First-principles data

r²SCAN gives ZrPt2S6 (C2/m) a calculated Eg of 1.19 eV.

r²SCAN predicts that CoInO4 (P21/c) has a D_calc of 6.216 g/cm3, a mean nearest-neighbour (NN) spacing of 1.874 angstrom, a cell length a of 5.434 angstrom, a b-axis lattice constant of 4.687 angstrom, a lattice constant c of 5.251 angstrom and a lattice angle β of the conventional cell of 108.2 deg.

PET-OMat-S (machine-learned potential) gives ZrAuIn2 (P4/mmm) a heat of formation of -0.39 eV/atom.

PBEsol gives C49-titanium disilicide (+2% (100) biaxial strain) a calculated Eg of 0.00 eV. When unstrained TiSi2 (C49, Cmcm) is measured, the band gap is 0 eV (metallic, no gap).

AM05 gives TiZnAl (Immm) a near-Fermi-level density of states (DOS, window half-width ≈ 0.2 eV) of 0.387 states/eV per atom.

PBEsol predicts that ordered Ba0.5Ca0.5F2 (I41/amd) (in the SrCaF4 lattice) has a lowest ω_opt(Γ) (< 0 if imaginary) of 115.7 cm^-1.

PBEsol on HSE06 bands+SOC predicts that CdI2-type hafnium disulfide (P = 3 GPa) has an orientation-averaged electron mobility at 300 K of 37.68 cm²/(V s), a μn (⊥ c, T = 300 K) of 47.91 cm²/(V s), a hole mobility at 300 K averaged over x, y and z of 46.87 cm²/(V s), a hole mobility in the ab plane at 300 K of 21.87 cm²/(V s) and an out-of-plane (c-axis) hole mobility at 300 K of 96.88 cm²/(V s).

HSE06 predicts that ordered GeS0.5Se1.5 (P-1) (in the Hf2SSe3 lattice) has a calculated lowest direct band-gap energy E_dir of 0.671 eV.